DFT results

We ran HSE06 on CsBrF (space group I4/mmm) and found that its bulk modulus B is 17 GPa. When orthorhombic Sn3SiO8 (space group Immm) is calculated with PBEsol, the bulk modulus B is 205 GPa.